a 3-atom Al cluster on TiN(111), with a full layer of F in the places of the next N, unreacted with the surface by r²SCAN+rVV10 (remark: this method missed its lab check; a lower flat form between the capping groups may have been missed; rests on an intact structure that is metastable against reacting with the surface; the flat form may be barely stable, or a saddle; an idealized termination) => energy of the non-flat (heaped or upright) geometry referenced to the flat-lying geometry -0.19 eV
5-atom In nanocluster on a bare rutile TiO$_{2}$(110) support, unreacted with the surface by DFT-PBEsol (remark: the same calculation in r2SCAN+rVV10 missed its lab check; a larger cell may hold a lower, longer shape; depends on the slab's thickness) => energy of the non-flat (heaped or upright) geometry referenced to the flat-lying geometry 0.36 eV
a 3-atom Fe cluster on hydroxylated monoclinic HfO2(-111), with 2.3 terminal OH and 2.3 bridging OH per nm², unreacted with the surface by r²SCAN+rVV10 (remark: this method missed its lab check; may include a change of the surface itself; rests on an intact structure that is metastable against reacting with the surface) => energy of the non-flat (heaped or upright) geometry referenced to the flat-lying geometry 0.76 eV